{"formula": "Au₃Zn₁₃", "sg": "Amm2", "xc": "DFT (r2SCAN)", "Re εr at 633 nm wavelength": -32, "optical dielectric constant (imaginary part, 633 nm)": 15}
{"formula": "KMgScS3", "sg": "P21/m", "xc": "r2SCAN + SOC", "spin-orbit-induced spin splitting in the valence band [meV]": 0.00, "α (VB spin splitting) [eV Å]": 0.00, "SOC-induced conduction-band spin splitting [meV]": 0.00, "conduction-band spin-splitting coefficient α [eV Å]": 0.00}